Task: estimate the HSE06 result for RhNb in Cmmm.
Answer: theoretical band gap 0.00 eV
In the lab, RhNb (phase not stated) shows a band gap of 0 eV (a metal, no gap).